With r2SCAN+rVV10 with HSE06 band edges, we obtain for the orthorhombic SrSn(111)/orthorhombic Sr2Ge(001) interface (remark: this method failed a lab check: a barrier's change between two metals on one substrate) an n-type Schottky barrier height of 0.37 eV and a p-type Schottky barrier height of 0.41 eV.
Calculations on a FeSn contact on GaN(0001) with r2SCAN with HSE06 band edges (remark: this method failed its lab check) yield an n-type Schottky barrier height of 0.84 eV and a p-type Schottky barrier height of 2.31 eV.
With r2SCAN+rVV10 with HSE06 band edges, we obtain for P-3m1 SiTe2(0001) on F-43m AlAs(110) (remark: this method failed a lab check: a barrier's change between two metals on one substrate) an n-type Schottky barrier height of 1.03 eV and a p-type Schottky barrier height of 0.95 eV.
With r2SCAN+rVV10 with HSE06 band edges, we obtain for Pnma Ru4Si3(001) on I-42d MgGeP2(110) (remark: this method failed a lab check: a barrier's change between two metals on one substrate) an n-type Schottky barrier height of 0.79 eV and a p-type Schottky barrier height of 1.29 eV.
Calculations on Pnma Ni3B(010) on F-43m SiGe(110) with r2SCAN+rVV10 with HSE06 band edges (remark: this method failed a lab check: a barrier's change between two metals on one substrate) yield an n-type Schottky barrier height of 0.75 eV and a p-type Schottky barrier height of 0.26 eV.
Calculations on CuPd(110) in contact with YF3(111) with r2SCAN+rVV10 with HSE06 band edges yield an n-type Schottky barrier height of 4.53 eV.
Calculations on a ScIn3 contact on diamond(111) with r2SCAN with HSE06 band edges (remark: this method failed its lab check) yield an n-type Schottky barrier height of 4.24 eV and a p-type Schottky barrier height of 1.06 eV.
With r2SCAN with hybrid band edges, we obtain for the Si/a-Si2Ta2O9 interface (remark: a learned potential made the glass; this method failed its lab check) a CBO (insulator relative to the semiconductor) of 0.954 eV and a VBO (hole barrier) of 4.686 eV.
With r2SCAN+rVV10 with HSE06 band edges, we obtain for the cubic NdZn(110)/monoclinic AlGa3N4(010) [wurtzite (11-20)] interface (remark: this method failed a lab check: a barrier's change between two metals on one substrate; 4f levels left out) an n-type Schottky barrier height of 1.29 eV and a p-type Schottky barrier height of 2.44 eV.
With r2SCAN with HSE06 band edges, we obtain for a MoIr contact on diamond(100) (remark: this method failed its lab check) an n-type Schottky barrier height of 4.39 eV and a p-type Schottky barrier height of 0.90 eV.
Calculations on monolayer WSSe (S side down) on Ru(11-20) with r2SCAN+rVV10 with HSE06 band edges (remark: this method failed a lab check: a barrier's change between two contacts, against spectra) yield an n-type Schottky barrier height of 0.808 eV and a p-type Schottky barrier height of 1.122 eV.
With r2SCAN+rVV10 with HSE06 band edges, we obtain for the hexagonal WB2(10-12)/cubic MgO(100) interface (remark: this method failed a lab check: a barrier's change between two metals on one substrate) an n-type Schottky barrier height of 3.44 eV and a p-type Schottky barrier height of 3.25 eV.
Calculations on P21/m MoTe2(001) on F-43m BP(110) with r2SCAN+rVV10 with HSE06 band edges (remark: this method failed a lab check: a barrier's change between two metals on one substrate) yield an n-type Schottky barrier height of 0.95 eV and a p-type Schottky barrier height of 1.00 eV.
With r2SCAN with HSE06 band edges, we obtain for an Y contact on BAs(001) (remark: this method failed a lab check: a barrier's change between two contacts on one III–V crystal; this method failed a lab check: a barrier's change between two nitrides or other such compounds on Si or Ge) an n-type Schottky barrier height of 1.10 eV and a p-type Schottky barrier height of 0.66 eV.
With r2SCAN with HSE06 band edges, we obtain for a LaTe contact on AlN(0001) (remark: this method failed its lab check) an n-type Schottky barrier height of 0.77 eV and a p-type Schottky barrier height of 4.84 eV.
Calculations on the GaN/a-Ti0.7Si0.3O1.22N0.52 interface with r2SCAN with hybrid band edges (remark: a learned potential made the glass; this method failed a lab check: barrier for electrons) yield a CBO (insulator relative to the semiconductor) of 0.591 eV.
Calculations on CoAl(110) in contact with BP(110) with r2SCAN+rVV10 with HSE06 band edges yield an n-type Schottky barrier height of 1.13 eV.
Calculations on ML SnS2/Cr(100) with r2SCAN+rVV10 with HSE06 band edges (remark: the sheet didn't stay whole; this method failed a lab check: a barrier's change between two contacts, against spectra) yield an n-type Schottky barrier height of 0.697 eV and a p-type Schottky barrier height of 1.766 eV.
Calculations on ML GaSe/Cu(100) with r2SCAN+rVV10 with HSE06 band edges (remark: this method failed a lab check: a barrier's change between two contacts, against spectra) yield an n-type Schottky barrier height of 0.708 eV and a p-type Schottky barrier height of 2.28 eV.
With r2SCAN+rVV10 with HSE06 band edges, we obtain for the cubic Co(111)/cubic CaF2(111) interface (remark: this method failed a lab check: a barrier's change between two metals on one substrate) an n-type Schottky barrier height of 3.83 eV and a p-type Schottky barrier height of 5.66 eV.
With r2SCAN+rVV10 with HSE06 band edges, we obtain for the cubic NdPt2(100)/tetragonal GeO2(100) interface (remark: this method failed a lab check: a barrier's change between two metals on one substrate; 4f levels left out) an n-type Schottky barrier height of 0.69 eV and a p-type Schottky barrier height of 3.06 eV.
With r2SCAN with HSE06 band edges, we obtain for a V2AlC contact on Si(110) (remark: this method failed its lab check) an n-type Schottky barrier height of 0.36 eV and a p-type Schottky barrier height of 0.76 eV.
With r2SCAN+rVV10 with HSE06 band edges, we obtain for Pnma Ni3B(011) on Fd-3m La2Hf2O7(110) (remark: this method failed a lab check: a barrier's change between two metals on one substrate) an n-type Schottky barrier height of 2.46 eV and a p-type Schottky barrier height of 3.45 eV.
With r2SCAN+rVV10 with HSE06 band edges, we obtain for P6/mmm YGa2(0001) on P21/m V2O5(001) (remark: this method failed a lab check: a barrier's change between two metals on one substrate) an n-type Schottky barrier height of 0.25 eV and a p-type Schottky barrier height of 2.58 eV.